First-principles data

We ran DFT-PBE on TaW2N3 (space group P-62c) (under biaxial strain of -1.2% in the (0001) plane) and found that its strain normal to the (0001) plane is 0.648 %.

When a nanosheet of GaS (uniaxial strain of -0.8% parallel to the shortest primitive vector) is calculated with HSE06@PBE, the computed smallest direct gap is 3.766 eV.

When LuAg2 (space group I4/mmm) is calculated with DFT-PBEsol, the density is 11.08 g/cm³, the mean distance to the nearest neighbour is 2.945 Å, the lattice constant a is 3.602 Å, the lattice constant c is 9.022 Å and the mean distance from the Lu site to its 10 nearest neighbours is 2.973 Å. Experiment gives it a = 3.628, c = 9.113 Å (MoSi2 type).

When WReS2Se2 (space group P-6m2) (under biaxial strain of -0.8% in the (11-20) plane) is calculated with DFT (LDA), the density of states within about 0.2 eV of the Fermi level is 0.369 states/eV per atom.

When ordered ZnS0.6Te0.4 (space group R3m) is calculated with DFT (LDA), the shear modulus (Hill average) is 31.16 GPa, the Young's modulus (Hill average) is 81.31 GPa, the elastic constant C11 is 117.4 GPa, the elastic constant C12 is 46.32 GPa, the elastic constant C13 is 41.48 GPa and the elastic constant C33 is 130.9 GPa.

We ran PET-OMAD-S (machine-learned potential) on ordered Sn0.25Ge0.625Si0.125 (space group Pm) (+1.5% strain applied along the [100] axis) and found that its volume is 25.3 Å³/atom.

When HgFeAl4S8 (space group F-43m) is calculated with DFT-PBEsol, the formation energy is -0.86 eV/atom.

When Hf2TiGeO8 (space group Cm) (under biaxial strain of +1% in the (001) plane) is calculated with HSEsol, the computed band gap is 4.60 eV.

We ran DFT (LDA) on ordered Ge0.5Sn0.5S1.5Se0.5 (space group P3m1) (under biaxial strain of -4.5% in the (0001) plane) and found that its volume is 19.8 Å³/atom.

We ran DFT (r2SCAN) on CoO (space group R-3m) and found that its net magnetic moment is 0.00 μB/atom.

When PbMg2I6 (space group R3m) is calculated with MACE-MPA-0+D3(BJ) (machine-learned potential), the lowest optical phonon at the zone centre (negative if imaginary) is 15.24 cm⁻¹.

We ran PBE+D3(BJ) on ordered In0.5Ga0.5S0.5Se0.5 (space group P3m1) (+3% biaxial strain parallel to (0001), zero out-of-plane strain) and found that its computed smallest direct gap is 0.328 eV.

When PdNi6 (space group Immm) (under biaxial strain of +1.6% in the (010) plane) is calculated with DFT-PBEsol, the longest distance from Ni to its first shell of neighbours is 2.875 Å and the strain normal to the (010) plane is -2.172 %.

We ran PET-MAD-S 1.6 (machine-learned potential) on ordered GeS0.2Se0.4Te0.4 (space group Imm2) and found that its volume is 24.7 Å³/atom.

We ran DFT-PBEsol on TiSiC2 (space group P-4m2) and found that its mean electron effective mass is 0.50 m_e.

When Fe2OF3 (space group Cmcm) (+1% biaxial strain parallel to (001), zero out-of-plane strain) is calculated with PET-OMat-S (machine-learned potential) (remark: not the ground state), the energy relative to the unstrained cell is 1.668 meV/atom and the mean in-plane stress, positive in tension is 2.128 GPa.

We ran DFT-PBEsol on ZrTi3O8 (space group Cm) (+3% biaxial strain in the (010) plane) and found that its hole mass (harmonic mean over directions) is 2.325 m_e, its energy relative to the unstrained cell is 16.59 meV/atom and its mean in-plane stress, positive in tension is 6.887 GPa.

When ordered Zr0.5Hf0.5O2 (space group I-4m2) is calculated with PBE0, the computed smallest direct gap is 6.741 eV.

When LaLuO3 (space group P3m1) is calculated with revPBE, the hole mass (harmonic mean over directions) is 1.204 m_e.

We ran DFT (r2SCAN) on ordered Mg0.5Cd0.5Ge0.5Si0.5O3 (space group R3) (under biaxial strain of -3% in the (0001) plane) and found that its energy relative to the unstrained cell is 29.60 meV/atom and its mean in-plane stress, positive in tension is -15.85 GPa.

We ran DFT-PBEsol on Hf2ZrO6 (space group P-3m1) and found that its hole mass (harmonic mean over directions) is 0.706 m_e.

We ran revPBE+D3(BJ) on a nanosheet of AgP2BiSe6 (strained +1.5% along both in-plane axes) and found that its mean electron effective mass is 0.23 m_e.

When cubic perovskite KMgH3 (under biaxial strain of +1.5% in the (001) plane) is calculated with DFT (r2SCAN), the energy relative to the unstrained cell is 1.204 meV/atom and the mean in-plane stress, positive in tension is 1.155 GPa.

We ran DFT (LDA) on ordered GaTe0.5Se0.25S0.25 (space group Pm) and found that its computed band gap is 0.68 eV.

When ordered ScIn0.5Ga0.5O3 (space group P-3m1) is calculated with DFT (LDA), the computed smallest direct gap is 2.323 eV.

We ran MACE-MPA-0 (machine-learned potential) on SrGdCuO4 (space group I4mm) (remark: without LO-TO splitting) and found that its highest zone-center phonon frequency is 621 cm-1.

We ran DFT-PBE on Y3Sc2AlN6 (space group P3m1) (21% unlike-species pairs, P3m1 ordering) and found that its volume is 12.6 Å³/atom.

When Sr2RuNbO6 (space group P4/mmm) is calculated with MACE-MPA-0 (machine-learned potential), the lowest optical phonon at the zone centre (negative if imaginary) is 60.61 cm⁻¹.

We ran PBE+D3(BJ) on Li2P3 (space group C2/m) and found that its mean distance from the P site to its 2 nearest neighbours is 2.193 Å.

We ran PET-OMat-S (machine-learned potential) on Ca3AsSb (space group Pm-3m) (-2.4% strain applied along the [110] axis) (remark: without LO-TO splitting) and found that its highest zone-center phonon frequency is 314 cm-1.

When GaAlO3 (space group Cm) (+1.5% strain applied along the [001] axis) is calculated with DFT-PBEsol, the longest distance from Ga to its first shell of neighbours is 2.053 Å and the mean transverse strain is -0.500 %.

We ran DFT-PBEsol on ordered Zn0.5Cd0.5Bi2Se4 (space group C2) and found that its mean distance from the Bi site to its 4 nearest neighbours is 2.894 Å.